Computed values

Crystal, System, Functional, Remark, Result
interstitial H near the a-HfO2/a-InGa3Zn2O8 interface, "0.9 Å into the amorphous InGa3Zn2O8 from interface 1, bonded to 1 O at charge +1, bonded to 1 O at charge -1", TASK, "one site in one model; a metastable level in HSE06; the glass itself may hold the carrier; includes a wider rearrangement of the stack; the H stays a proton, with its electrons on the stack's own atoms; the same calculation in HSE06 missed its lab check", "trap energy ET − EV for the 0/-1 transition, with respect to the a-InGa3Zn2O8 valence band 2.06 eV"
an O vacancy with added 2 H near the interface of amorphous Al2O3 on amorphous InGa3Zn2O8, 1.1 Å into the amorphous InGa3Zn2O8 from interface 1, r²SCAN, one site in one model; one charge is only metastable; the glass itself may hold the carrier; includes a wider rearrangement of the stack; the same calculation in HSE06 missed its lab check, "trap energy ET − EV for the +2/0 transition, with respect to the a-InGa3Zn2O8 valence band 2.57 eV"